Crystal & Symmetry & Case & Method & Remark & Result \\
\hline
NiAgCu2 & P2/m & - & HSE12s & - & density of states within about 0.2 eV of the Fermi energy 0.276 states/eV per atom; Fermi velocity averaged over the Fermi surface 9.365 10⁵ m/s \\
Cr$_5$Se$_4$ (chromium selenide) & I4/m, no. 87 & - & DFT (PBEsol) & - & density of states within about 0.2 eV of the Fermi energy 0.989 states/eV per atom \\
V-Pd-Ga compound V$_6$PdGa & Pm$\bar{3}$, no. 200 & - & LAK & - & density of states within about 0.2 eV of the Fermi energy 1.109 states/eV per atom; spin polarisation in the vicinity of the Fermi level 31.46 %; max. atomic spin moment m$_s$ 0.321 μ_B \\
La-Co-Ni-Sn compound La$_3$Co$_2$NiSn$_3$ & P$\bar{6}$2m, no. 189 & - & DFT (PBEsol) & - & density of states within about 0.2 eV of the Fermi energy 0.674 states/eV per atom; isotropic shear modulus μ (Hill approximation) 44.06 GPa; Hill Young's modulus E$_H$ 114.3 GPa; single-crystal elastic constant C11 140.4 GPa; single-crystal elastic constant C12 62.32 GPa; single-crystal elastic constant C13 73.35 GPa \\
Ba$_2$NiCuAs$_2$ (barium nickel copper arsenide) & P$\bar{6}$m2, no. 187 & on the lattice of Sr2NiCuAs2 & rMS-RPBEl & - & density of states within about 0.2 eV of the Fermi energy 0.569 states/eV per atom \\
Ru-Cu compound Ru$_2$Cu$_3$ & R$\bar{3}$m, no. 166 & - & HSEsol & - & density of states within about 0.2 eV of the Fermi energy 0.563 states/eV per atom \\
HfTe$_2$ (hafnium telluride) & P6$_3$mc, no. 186 & -0.8% biaxial strain in the (0001) plane & mBEEF & - & density of states within about 0.2 eV of the Fermi energy 0.234 states/eV per atom \\
C54 TiGe$_2$ & - & -1.5% uniaxial strain along [010] & optB88-vdW & - & density of states within about 0.2 eV of the Fermi energy 0.367 states/eV per atom \\
SnAl$_3$IrY$_3$Ge & P$\bar{6}$, no. 174 & +1.5% uniaxial strain along [11-20] & r2SCAN+SOC & - & density of states within about 0.2 eV of the Fermi energy 0.260 states/eV per atom \\
Ta4Mo3Ir & Pmmm & +1.6% biaxial strain in the (001) plane & r2SCAN+SOC & - & density of states within about 0.2 eV of the Fermi energy 0.542 states/eV per atom; strain energy 9.547 meV atom⁻¹; mean in-plane stress (negative in compression) 5.648 GPa \\
NpOSe & P4/nmm, no. 129 & +1.6% uniaxial strain along [100] & PBEsol+SOC & doubtful & density of states within about 0.2 eV of the Fermi energy 1.505 states/eV per atom \\
ZrNbSTe$_3$ & P3m1, no. 156 & - & rVV10 & - & density of states within about 0.2 eV of the Fermi energy 0.766 states/eV per atom; isotropic shear modulus μ (Hill approximation) 20.27 GPa; Hill Young's modulus E$_H$ 50.76 GPa; single-crystal elastic constant C11 82.84 GPa; single-crystal elastic constant C12 21.41 GPa; single-crystal elastic constant C13 16.59 GPa \\